Ge2 Se1 Te1 [Pm], substitutional fluorine impurity at the tellurium site, in the growth that favours it most
functional: r2SCAN+rVV10 with HSE06 band edges
remark: further charges may be stable
formation energy with Fermi level at valence band top (charge +1): 1.14 eV
formation energy with Fermi level at valence band top (charge -1): 1.43 eV

AgBSe2 [I-42d], Ag vacancy, in the growth that favours it most
functional: r2SCAN with HSE06 band edges
formation energy with Fermi level at valence band top (charge 0): 0.51 eV
formation energy with Fermi level at valence band top (charge -1): 0.56 eV